formula; symmetry; case; functional; result; lab value
Ta8Al16C21; R3m; no spin; DFT (r2SCAN); volume 11 Å³ per atom; -
KLaSiSe4; P21; -; DFT (r2SCAN); "density 4.15 g/cm³; energy above competing phases -45 meV/atom; cohesive energy 4.30 eV/atom"; -
Zr15InSi16; Cm; -; DFT (r2SCAN); volume 18 Å³ per atom; -
rock-salt ZrS; -; -; DFT (r2SCAN); "density 5.74 g/cm³; energy above competing phases 298 meV/atom; cohesive energy 5.88 eV/atom; states at Fermi level 0.66 per eV per atom"; -
SrLa2Se4; I-42d; -; derived from HSE06, and from the study of doping limits (r2SCAN, against HSE06's band edges); span between the two doping limits 1.41 eV; -
Ho4O4S3; Amm2; -; r2SCAN+rVV10; "density 7.55 g/cm³; energy above competing phases 24 meV/atom"; -
Mg3CdS4; I-42m; -; hybrid DFT (HSE06); calculated band gap 3.9 eV; -
Y2B4C(021) slab; Pbam; -; the study of adsorption in HSE06+D4 (starting from r2SCAN's structures); adsorption energy of O by HSE06+D4 -2.761 eV; -
CsZn4P3; P4/mmm; -; DD-r2SCANH with spin-orbit coupling; calculated band gap 1.0 eV; -
Zr3VFe8; R3m; -; DFT (r2SCAN); mean energy of a set of vacancies 2.27 eV; -
Eu2SiO4; P21/c; -; DFT (r2SCAN); net magnetic moment 2.0 μB per atom; Eu2SiO4 (orthorhombic, Pnma): saturation moment per atom = 1.86 μB (single crystal, 0 K)
InAl3P4; P-43m; -; hybrid DFT (HSE06); "calculated least direct gap 2.40 eV; calculated band gap with spin-orbit coupling 2.36 eV; density 3.06 g/cm³; energy above competing phases 13 meV/atom"; -